{"compound": "amorphous Al2O3 on an amorphous InGaZn4O7 substrate", "system": "Al atom (bonded to 6 O at 1.81 to 2.02 Å; 2.1 Å into the amorphous Al2O3 from the interface) in a stack", "method": "HSE06", "remark": "one small model of the interface", "intrinsic-atomic-orbital (IAO) charge of Al (ground state) [e]": 1.20}
{"compound": "rhodium (211) surface with adsorbed CN", "system": "supercell area of 1.07 nm²", "method": "optB88-vdW//rev-vdW-DF2", "mean formation energy per adsorbate (0.9 per nm², against CH4(g), NH3(g) and H2(g)) [eV]": 1.23, "mean formation energy per adsorbate (2.8 per nm², against CH4(g), NH3(g) and H2(g)) [eV]": 1.26, "mean formation energy per adsorbate (3.7 per nm², against CH4(g), NH3(g) and H2(g)) [eV]": 1.48, "mean formation energy per adsorbate (5.6 per nm², against CH4(g), NH3(g) and H2(g)) [eV]": 1.79, "mean formation energy per adsorbate (7.5 per nm², against CH4(g), NH3(g) and H2(g)) [eV]": 2.00, "mean formation energy per adsorbate (8.4 per nm², against CH4(g), NH3(g) and H2(g)) [eV]": 2.12}
{"compound": "Ni-substituted Pt(111) (one host atom replaced in the top layer)", "method": "rev-vdW-DF2", "remark": "this method missed its lab check on pure metals", "substitution energy (Ni taken from ferromagnetic solid Ni, Pt returned to solid Pt) [eV]": 0.29}
{"compound": "dehydrated a-SiO2 surface carrying free OH groups (1.4 per nm²) alongside strained, exposed Si atoms", "system": "surface Si atom (bonded to 4 O, and to O of the adsorbate; 1.5 Å below the adsorbate-free surface's top heavy atom) beside intact adsorbed MeCHO, adsorbed at an areal density of 0.69/nm²", "method": "r2SCAN+rVV10", "remark": "one small patch, and a learned potential made the glass; the surface is metastable, as it has a lower form; at best metastable, as a reacted form is lower", "shortest bond length Si-O [Å]": 1.69, "longest bond length Si-O [Å]": 1.74, "bond length Si-O (to the adsorbate) [Å]": 1.84}
{"compound": "amorphous phase of In-Ga-Zn-O with 2:1:1 cation stoichiometry", "system": "O atom (bonded to 2 In, 1 Ga and 1 Zn; to 3 In and 1 Ga without the defect; 3.70 Å from the defect) at an O vacancy holding one H (charge -1; as H on metal; the missing O was bonded to 3 In and 1 Zn; nearest metals In at 2.0 Å, In at 2.1 Å, Zn at 2.3 Å, In at 2.5 Å and Zn at 3.3 Å)", "method": "HSE06 on r2SCAN geometries", "remark": "such values missed their lab check; a learned potential made the glass; it may ionize in a larger cell; metals trap two of the electrons, and in HSE06 such forms are almost never as stable as charge +1; includes a lasting rearrangement of the glass", "quadrupole coupling C_Q of ¹⁷O [MHz]": 2.54}
{"compound": "GaRu", "space_group": "Pm-3m", "system": "shear displacement of 1/2[1-11] across the (110) slip plane", "method": "LDA on r2SCAN geometries", "remark": "not checked against measurements", "unstable stacking fault energy (relaxed only along the normal) [mJ/m²]": 858, "fault energy after the whole slip (relaxed only along the normal) [mJ/m²]": 677}
{"compound": "reaction Mo(N(CH3)2)* + H* → Mo* + HN(CH3)2* on Si-terminated Mo3Si(110)", "method": "RPBE//rev-vdW-DF2", "remark": "this method puts whole depositions too far uphill", "reaction energy (each species adsorbed separately) [eV]": 0.10}
{"compound": "iridium thermal ALD on the Ir(111) surface by alternating IrH(CO)4 and HCOOH pulses", "system": "doses: 10 Pa for 2 s then 100 Pa for 10 s, with 5 s purges", "method": "a mean-field microkinetic model on r2SCAN+rVV10//rev-vdW-DF2 (worse than guessing on published processes)", "remark": "this model missed its lab check; the model has no sink for the precursor's carbon, so any that stays limits growth; unlimited, CVD-like growth from an endless supply of gas, with solid C favoured", "net Ir growth per cycle (200 °C) [atoms/nm²]": 310, "net Ir growth per cycle (300 °C) [atoms/nm²]": 34000, "net Ir growth per cycle (400 °C) [atoms/nm²]": 120000}
{"compound": "reaction MoH2Cp2* + H* → MoHCp2* + H2* on Mo(110) precovered with 11.4 H per nm²", "system": "supercell area of 1.75 nm²", "method": "rev-vdW-DF2", "remark": "this method missed its lab check on clean surfaces' barriers; an adsorbed state may be short-lived; the barrier may be far too high, as the path may not begin at the reactant's lowest pose", "activation barrier from the separately adsorbed reactants [eV]": 3.10}
{"compound": "clean Si(001)-2×1", "system": "band of the Si-Sn stretch of SnH3 bonded to Si (mixed with the motion of the slab's own bonds; one mode per cell) at the reacting site after the step SnH4(g) → SnH3* + H* (at the two atoms of one dimer (bare Si and bare Si)), 2.4 nm² cell", "method": "r2SCAN+rVV10", "remark": "the product may have lower forms; less sure, as it couples to atoms that were held", "share of the named motion in the band [%]": 34}
{"compound": "bixbyite-phase In2O3 (111) surface after fluorination (3.4 × 10¹⁴ bridging F atoms/cm²)", "system": "surface O atom (bonded to 4 In; 2.2 Å below the surface's top heavy atom; one of 3 alike)", "method": "HSE06 ΔSCF on r2SCAN+rVV10 geometries", "remark": "its lab check passed, but had no case like this", "core-level O 1s binding energy (from the vacuum level, calibrated to one measured line) [eV]": 535.07, "core-level O 1s binding-energy shift (relative to the substrate's own line) [eV]": -0.29}
{"compound": "non-crystalline Ga-Zn oxide of metal composition Ga:Zn = 5:1", "system": "O atom (neighbours Ga at 1.81 Å (which has 4 O), Ga at 1.90 Å (3 O), Ga at 1.97 Å (5 O); 3.77 Å from the defect) at an O vacancy holding one H (charge 0; as H on metal; the missing O was bonded to 3 Ga; nearest metals Ga at 1.8 Å, Ga at 1.9 Å, Ga at 2.8 Å, Ga at 2.9 Å and Zn at 3.4 Å)", "method": "LAK on r2SCAN geometries", "remark": "a learned potential made the glass; the structure isn't a minimum in HSE06; this form is never the stable one in HSE06", "net s spin on the atom (in its PAW sphere) [electrons]": 0.010, "net p spin on the atom (in its PAW sphere) [electrons]": 0.082}
{"compound": "HfI4/Cu2O(111), clean surface", "system": "0.81 intact molecules per nm²", "method": "ωB97M-V//r2SCAN+rVV10", "remark": "not checked against measurements; partly dissociated, with a bond stretched by over 18%; the surface is metastable, as it has a lower form; at best metastable, as a reacted form is lower in r2SCAN+rVV10; a bond of the surface opens", "adsorption energy (negative if bound) [eV]": -4.78}
{"compound": "isolated Pt adatom on the bare AlN(10-10) surface", "method": "transition-state theory on PBEsol with r2SCAN+rVV10's prefactor", "remark": "the same calculation in r2SCAN+rVV10 missed its lab check on barriers", "rate per path of hopping in the easiest direction (25 °C) [s⁻¹]": 32, "rate per path of hopping in the easiest direction (100 °C) [s⁻¹]": 5000, "rate per path of hopping in the easiest direction (250 °C) [s⁻¹]": 1.6e+06, "rate per path of hopping in the easiest direction (400 °C) [s⁻¹]": 3.8e+07}
{"compound": "wurtzite-structure GaN with an overall cation-site Sc fraction of 50% and the dopants placed only in every other basal plane", "system": "Ga24Sc24N48 periodic cell, no epitaxial constraint, relaxed lattice", "method": "r2SCAN+rVV10", "density [g/cm³]": 4.629, "effective polar phonon frequency (perpendicular to c) [cm-1]": 529, "effective polar phonon frequency (along c) [cm-1]": 466}
{"compound": "gas-phase reaction WCl5(SMe2) → WCl5 + Me2S", "method": "a collision-limit estimate on ωB97M-V//PBE0-D3(BJ)", "remark": "not checked against measurements; spin-orbit coupling is treated only roughly", "log10 of an upper bound on the high-pressure rate constant in s⁻¹ (200 °C)": 8.3, "log10 of an upper bound on the high-pressure rate constant in s⁻¹ (300 °C)": 10.0, "log10 of an upper bound on the high-pressure rate constant in s⁻¹ (400 °C)": 11.2}
{"compound": "non-crystalline In-Ga oxide of metal composition In:Ga = 3:1", "system": "In atom (bonded to 6 O; 3.76 Å from the defect) at an O vacancy (charge 0; the missing O was bonded to 3 In; nearest metals In at 1.7 Å, In at 2.0 Å, In at 2.1 Å, In at 3.7 Å and In at 3.7 Å)", "method": "LAK on r2SCAN geometries", "remark": "such values missed their lab check, which had only other elements; a learned potential made the glass; the structure isn't a minimum in HSE06; it may ionize in a larger cell", "quadrupole coupling C_Q of ¹¹⁵In [MHz]": 174}
{"compound": "wurtzite Al0.67Sc0.33N with hafnium substituted on 12.5% of cation sites and a compensating cation-vacancy concentration of 4.17% of cation sites", "system": "zero stress, one Al24Sc16Hf6N48 special quasirandom structure (SQS), single-domain", "method": "r2SCAN", "remark": "not checked against measurements", "piezoelectric constant e31 [C/m²]": -0.70, "piezoelectric constant e15 [C/m²]": -0.11, "piezoelectric constant e31,f of a clamped film [C/m²]": -3.20}
{"compound": "CH3CH2CH2CH3 adsorbed on Al-terminated Al3Ti(110)", "method": "optB88-vdW//rev-vdW-DF2", "remark": "the same calculation in rev-vdW-DF2 missed its lab check", "adsorption energy (negative if bound) [eV]": -0.43, "formation energy (against CH4(g) and H2(g)) [eV]": 1.53}
{"compound": "N-Ga3 dangling bond near the polar GaN/SiO2 interfaces", "system": "0.8 Å into the GaN from interface 2, the N face, (000-1), of GaN against SiO2, total charge 0, reaction: N• + H2 → N-H + H", "method": "RPBE", "remark": "one path at one site in one model; not checked against measurements", "energy of the final state relative to the neutral dangling bond alone and H2 in the gas [eV]": 0.53, "reaction energy from separated reactants to separated products [eV]": -0.03}
{"compound": "an O vacancy with added 2 Cl near the interface of amorphous SiO2 on amorphous InGaZnO4", "system": "0.8 Å into the amorphous InGaZnO4 from interface 1", "method": "HISS", "remark": "one site in one model; shallow levels aren't counted; includes a wider rearrangement of the stack; its depth differs with its charge", "stable charge with the Fermi level at the VBM of amorphous InGaZnO4 [e]": 2, "stable charge with the Fermi level at the CBM of amorphous InGaZnO4 [e]": 0.00}
{"compound": "gas-phase dissociation ZrCp2Me2⁻ → ZrCpMe2⁻ + Cp", "method": "ωB97M-V//ωB97X-D3(BJ)", "remark": "not checked against measurements; a ground state's spin is unsure", "dissociation energy at 0 K [eV]": 4.23}
{"compound": "solid Hf(C12H14NO)2(NMe2)2 (C12H14NO has SMILES CC([O-])=CC(C)=Nc1ccc(C)cc1)", "system": "molecular crystal, space group P21/c, 4 formula units per primitive cell", "method": "r2SCAN-D4//rev-vdW-DF2", "remark": "the same calculation in rev-vdW-DF2 missed its lab check on differences between like compounds", "static sublimation energy (no vibrations) [kJ/mol]": 149.8, "sublimation enthalpy at 298 K (estimated as the static energy minus 2RT) [kJ/mol]": 144.9, "D4 dispersion part of the static sublimation energy [kJ/mol]": 108.0}
{"compound": "α-MoSi2", "space_group": "I4/mmm", "system": "Ir on Mo's site", "method": "PBEsol", "remark": "not checked against measurements", "change in formation energy at a hydrostatic volume change of -1.5% [meV]": -9, "change in formation energy at a hydrostatic volume change of +1.5% [meV]": 7, "change in formation energy at -2% biaxial strain in the (001) plane [meV]": 46, "change in formation energy at +2% biaxial strain in the (001) plane [meV]": -100, "change in formation energy at -1% strain under uniaxial stress along [100] [meV]": -5, "change in formation energy at +1% strain under uniaxial stress along [100] [meV]": -33}